First-principles data

Ru₂Ir₉Co (space group P4/mmm, tetragonal)
functional: DFT (PBEsol)
N(E) within ~0.4 eV of EF: 0.993 states/eV per atom
spin polarization near EF: -0.67 %
maximum local spin moment: 0.593 μB

AgLaSe2 (space group R-3m)
functional: r2SCAN meta-GGA
conduction-band effective mass: 1.00 m0

CdGeAs₂ (space group P-4m2, tetragonal)
functional: PET-OMat-S (machine-learned potential)
isotropic shear modulus μ (Hill approximation): 20.43 GPa
E_Hill: 53.89 GPa
C11: 68.85 GPa
C12: 39.00 GPa
C13: 39.36 GPa
C33: 72.65 GPa
measured: CdGeAs2 (I-42d): shear modulus = 28 GPa, Young's modulus = 74 GPa

Cu₂CoSnS₄ (space group Fmm2, orthorhombic), -2% uniaxial strain along [010]
functional: DFT (PBEsol)
a-axis length: 7.530 angstrom
lattice parameter b: 7.409 angstrom
unit cell dimension c: 10.61 angstrom
density: 4.859 g/cm³
average nearest-neighbour interatomic distance: 2.247 angstrom
minimum first-shell coordination distance d_min of S: 2.200 angstrom
measured: unstrained Cu2CoSnS4 (tetragonal, I-42m): density = 4.577 g/cm³ (calculated from lattice parameters, X-ray)

Li₂MnGeSe₄ (space group I-42m, tetragonal)
functional: r2SCAN meta-GGA
total magnetic moment per atom: 0.62 μB per atom

ilmenite CdTiO3 (space group R-3)
functional: PBEsol+DMFT
maximum PM-phase persistent d-shell moment: 0.016 μB
largest instantaneous d-shell moment m_inst: 1.167 μB

IrGeTe4 (space group P2/m)
functional: DFT-LDA
remark: doubtful: it includes the strain energy of another functional's geometry
ΔHf: -0.20 eV/atom

YNi3Si2 (space group P6/mmm)
functional: AM05
volume: 13.5 Å³/atom

FeAg₃F₇ (space group Cmmm, orthorhombic)
functional: AM05
remark: doubtful: it includes the strain energy of another functional's geometry
ΔHf: -1.54 eV/atom

Cd₅Zn₂Se₂Te₅ (space group R3m, rhombohedral), +1.6% uniaxial strain along [0001]
functional: r2SCAN meta-GGA
volume: 31.7 Å³/atom

NaCrO₂ (space group C2/m, monoclinic), on the lattice of InCrO2
functional: DFT (PBEsol)
total magnetic moment per atom: 0.00 μB per atom

NiPS₃ (space group C2/m, monoclinic)
functional: r²SCAN+rVV10
total magnetic moment per atom: 0.00 μB per atom

Sn₃SSe₂Te₃ (space group P3m1, trigonal)
functional: r²SCAN+rVV10
volume: 28.8 Å³/atom

AsP (space group C2/m, monoclinic)
functional: DFT (PBEsol)
Debye temperature derived from elastic moduli: 391.4 K

In₄Se₃S₂ (space group C2/m, monoclinic)
functional: r2SCAN meta-GGA
calculated band gap: 0.00 eV

Ag2CdSiS3Te (space group Cm), +0.8% biaxial strain in the (001) plane
functional: PET-MAD-S 1.6 (machine-learned potential)
elastic strain energy: 0.471 meV atom⁻¹
half-trace of the in-plane stress tensor (compression negative): 0.409 GPa